First-principles data

PBEsol run on corundum-type V2O3 (R-3c), +2.4% uniaxial strain along [0001], other dimensions held (remark: doubtful: two programs disagree under PBEsol) finished: spin polarisation near the Fermi level = 3.71 %
PBEsol run on Sr2CuSi (No. 160), using the Sr2CuGa cell parameters finished: spin polarisation near the Fermi level = 1.00 %, largest spin moment on one atom = 0.042 μB, Drude plasma energy (mean over directions) = 2.404 eV
r2SCAN run on ErPt5 (No. 191) finished: spin polarisation near the Fermi level = -50.73 %, largest spin moment on one atom = 2.800 μB
LDA run on CoIrNi2Cu8 (No. 139) (remark: doubtful) finished: spin polarisation near the Fermi level = -20.94 %
PBEsol run on FeIr7 (No. 225), external pressure of 20 GPa (remark: not the ground state) finished: spin polarisation near the Fermi level = 5.32 %, largest spin moment on one atom = 0.861 μB
BEEF-vdW run on Sc3CoIn2 (P4/mmm), -1.2% biaxial strain in the (110) plane finished: spin polarisation near the Fermi level = -3.80 %, largest spin moment on one atom = 1.077 μB, energy relative to the unstrained cell = 2.832 meV/atom, mean in-plane stress, positive in tension = -1.854 GPa
HSE06 run on Y2TiNbSi2 (No. 115) finished: spin polarisation near the Fermi level = 40.95 %, largest spin moment on one atom = 0.352 μB
SCAN run on MgNiPtZn (No. 216), using the MgIrPtZn cell parameters finished: spin polarisation near the Fermi level = 19.01 %, largest spin moment on one atom = 0.458 μB
r²SCAN+rVV10 run on Ni6SiGa (No. 123) finished: spin polarisation near the Fermi level = -67.94 %, largest spin moment on one atom = 0.259 μB
LDA run on MnAgZnIn (No. 99), -0.75% [110] uniaxial strain (remark: doubtful) finished: spin polarisation near the Fermi level = -41.69 %
r2SCAN run on ordered Co2Si0.25Ge0.75 (No. 221) (remark: doubtful) finished: spin polarisation near the Fermi level = -71.27 %, largest spin moment on one atom = 0.793 μB, energy of mixing from Co2Si and Co2Ge in the Fm-3m structure = -7.888 meV/atom
vdW-DF2 run on InTiAl2Sb4 (No. 82) finished: spin polarisation near the Fermi level = 93.44 %, largest spin moment on one atom = 0.796 μB